Cu6TaO8 (I422, No. 97), (1 0 0) surface plane | RPBE | RPBE E_ads(O2, molecular) -0.43 eV
Pd5B2 (C2/c, No. 15), (1 0 0) surface plane | RPBE | RPBE E_ads(O2, molecular) -1.04 eV